At the DFT (r2SCAN) level, Al on Hf's site next to Al on Hf's site in monoclinic HfO2 in P21/c (charge -2) (remark: such values missed their lab check) shows an initial-state O 1s core-level binding energy shift relative to the pristine crystal for an atom 3.0 Å from the defect center of -0.63 eV, an initial-state O 1s core-level binding energy shift relative to the pristine crystal for an atom 3.4 Å from the defect center of -1.18 eV, an initial-state O 1s core-level binding-energy shift relative to the perfect crystal (single atom 3.8 Å from the defect center, lower value of the 2 inequivalent sites at that distance) of -0.70 eV, a mean O 1s BE shift vs. defect-free bulk in the initial-state approximation (2 atoms 3.8 Å from the defect centre, higher-valued of 2 groups at this distance) of -0.54 eV and an initial-state O 1s core-level binding energy shift relative to the pristine crystal for an atom 4.4 Å from the defect center of -0.95 eV.